Formula; Symmetry; System; Theory; Remark; Result
aqueous cleavage of the Si-O bond of Si(OH)2-O in the ring Si(OH)2O(SiH2O)4 (a cluster model of SiO2) by HF with H3O⁺; -; reactants plus 3 explicit H2O, preformed etchant complex conc. 1 M, associative mechanism, alt. to lowest path found; LC-ωPBE-D3(BJ)/SMD//B3LYP-D4; this method missed its lab check; Gibbs free energy barrier at 25 °C (largest rise from the reactants or any preceding minimum) 67.3 kJ/mol
zinc-blende GaAs; F-43m; O on As's site, neutral, 1 unpaired electron, O relaxed off the site; r2SCAN + T-matrix and Boltzmann transport; "this method missed its lab check; leaves out scattering by the defect's spin or reorientation"; "number density of defects degrading the 300 K lattice thermal conductivity by 10% 5.9e+18 cm⁻³; number density of defects degrading the 300 K lattice thermal conductivity by 50% 9.1e+19 cm⁻³"